Calculated properties

Q: What does LDA give for Cl substituting for S (next to 2 Mo and 1 Nb) in NbMo3S3Se5 (Cm) (1 in 6) (remark: doubtful: it includes the strain energy of another functional's geometry)?
A: The substitution energy is -0.56 eV.

Task: estimate the HSE06 result for a substitutional Br impurity at the C site (4-fold site) in Al₆C₃N₂ (R3̄m, rhombohedral) (1 in every 9 substituted).
Answer: substitution energy 3.37 eV

Q: What does PBEsol give for a substitutional Li impurity at the Ag site in LaAg₄Zn (F4̄3m, cubic) (1 in every 16 substituted)?
A: The substitution energy is -0.33 eV.

Q: What does HSE06 give for a substitutional K impurity at the Zr site (site 1 of 4) in Zr₅Te₆ (P3̄m1, trigonal) (1 in every 15 substituted)?
A: The substitution energy is 2.15 eV.

Task: estimate the rVV10 result for a substitutional Ge impurity at the As site in AsOF (P2₁/c, monoclinic) (1 in every 8 substituted).
Answer: substitution energy 0.64 eV

Q: What does PBEsol give for a substitutional Eu impurity at the Sr site in SrPtCu₄ (P6̄m2, hexagonal) (1 in every 6 substituted)?
A: The substitution energy is -0.46 eV.

Q: What does r²SCAN give for a substitutional Sn impurity at the Al site in Rh₃CuAl₂ (P4/mmm, tetragonal) (1 in every 8 substituted)?
A: The substitution energy is 1.59 eV.

Q: What does AM05 give for a substitutional Co impurity at the Ag site in BaScAgS₂Se (Cmcm, orthorhombic) (1 in every 6 substituted) (remark: doubtful: it includes the strain energy of another functional's geometry)?
A: The substitution energy is 0.47 eV.

Q: What does PBEsol give for Ca substituting for Cu (site 1 of 5) in Cu2WO4 (P-1) (1 in 8)?
A: The substitution energy is -4.11 eV.

Task: estimate the r²SCAN result for a substitutional Rh impurity at the Mn site in MnGaGe (P4/nmm, tetragonal) (1 in every 8 substituted) (remark: doubtful: it includes the strain energy of another functional's geometry).
Answer: substitution energy -0.60 eV

Task: estimate the MACE-MPA-0+D3(BJ) (machine-learned potential) result for a substitutional Ge impurity at the Al site (next to 2 P and 2 Sb) in Al₃P₂Sb (I4̄m2, tetragonal) (1 in every 15 substituted).
Answer: substitution energy 1.03 eV

Q: What does r²SCAN give for a substitutional Re impurity at the Mn site in V₂MoMn (P4/mmm, tetragonal) (1 in every 8 substituted)?
A: The substitution energy is -0.89 eV.

Task: estimate the LDA result for Co substituting for Zn in SrAu2ZnSn (I-4m2) (1 in 5) (remark: doubtful: it includes the strain energy of another functional's geometry).
Answer: substitution energy 1.33 eV

Q: What does r²SCAN give for a substitutional As impurity at the Bi site in Pd₃Bi₃Sb (R3̄, rhombohedral) (1 in every 12 substituted) (remark: doubtful: it includes the strain energy of another functional's geometry)?
A: The substitution energy is 0.21 eV.

Task: estimate the HSE06 result for a substitutional Sn impurity at the In site (site 3 of 3) in La₃In₅ (Cmcm, orthorhombic) (1 in every 20 substituted).
Answer: substitution energy -0.52 eV

Task: estimate the GAM result for a substitutional Sn impurity at the Al site in ScCu₄Al (F4̄3m, cubic) (1 in every 4 substituted).
Answer: substitution energy -0.34 eV

Q: What does PET-OMat-S+D3(BJ) (machine-learned potential) give for Zn substituting for Cu in CuHg2BSe4 (I-4) (1 in 5)?
A: The substitution energy is -0.47 eV.

Q: What does r²SCAN give for a substitutional Te impurity at the S site (site 2 of 3) in Sr₂SiS₄ (P2₁/m, monoclinic) (1 in every 16 substituted)?
A: The substitution energy is 1.31 eV.

Q: What does SevenNet-l3i5 (machine-learned potential) give for a substitutional Nb impurity at the Ta site in La₂TaIr₃Si₄ (P4̄m2, tetragonal) (1 in every 4 substituted)?
A: The substitution energy is -0.17 eV.

Task: estimate the PBEsol result for a substitutional In impurity at the Cd site in SrCd₂As₂ (P3̄m1, trigonal) (1 in every 12 substituted) (remark: doubtful).
Answer: substitution energy 0.50 eV

Task: estimate the PET-MAD-S 1.6 (machine-learned potential) result for a substitutional Ga impurity at the Al site (8-fold site) in Pd₅Al₃ (Pbam, orthorhombic) (1 in every 12 substituted).
Answer: substitution energy 0.56 eV

Q: What does r²SCAN give for a substitutional Te impurity at the I site in AgCu₂I₄ (I4̄, tetragonal) (1 in every 20 substituted)?
A: The substitution energy is 1.12 eV.

Q: What does r²SCAN give for a substitutional Hf impurity at the Sr site in Sr₄YSe₅ (I4/m, tetragonal) (1 in every 16 substituted)?
A: The substitution energy is 3.75 eV.

Q: What does MS1 give for a substitutional Pt impurity at the Ag site in CaAgBi (Cmc2₁, orthorhombic) (1 in every 8 substituted) (remark: doubtful: it includes the strain energy of another functional's geometry)?
A: The substitution energy is -0.33 eV.

Q: What does PBEsol+D3 give for a substitutional Sn impurity at the Te site in Ga₂Se₂Te (I4₁md, tetragonal) (1 in every 8 substituted) (remark: doubtful: it includes the strain energy of another functional's geometry)?
A: The substitution energy is 1.34 eV.

Q: What does r²SCAN+D3(BJ) give for Hf substituting for W in WAs2 (C2/m) (1 in 12)?
A: The substitution energy is -2.08 eV.

Task: estimate the r²SCAN result for a substitutional Hf impurity at the Mn site (next to 4 Co and 4 Mn) in Mn₂CoAl (F4̄3m, cubic) (1 in every 16 substituted).
Answer: substitution energy -0.33 eV

Task: estimate the mBEEF result for Cu substituting for Mg (next to 4 Ir, 4 Mg and 3 Si) in Mg3Ir2ZnSi2 (P3m1) (1 in 12) (remark: doubtful: it includes the strain energy of another functional's geometry).
Answer: substitution energy 0.50 eV

Task: estimate the N12 result for Zr substituting for Hf in HfTi4NbN6 (P4mm) (1 in 4) (remark: doubtful: it includes the strain energy of another functional's geometry).
Answer: substitution energy 0.26 eV

Task: estimate the MACE-MPA-0+D3(BJ) (machine-learned potential) result for a substitutional Cd impurity at the Y site (site 1 of 3) in monoclinic Y₂O₃ (C2/m, monoclinic) (1 in every 18 substituted).
Answer: substitution energy 6.51 eV

Task: estimate the MS1 result for a substitutional Ag impurity at the Ru site in WC-type RuB (1 in every 18 substituted) (remark: doubtful: it includes the strain energy of another functional's geometry).
Answer: substitution energy 3.71 eV

Task: estimate the r²SCAN+rVV10 result for a substitutional Sn impurity at the Sc site in thortveitite-type Sc₂Ge₂O₇ (C2/m, monoclinic) (1 in every 6 substituted).
Answer: substitution energy 6.72 eV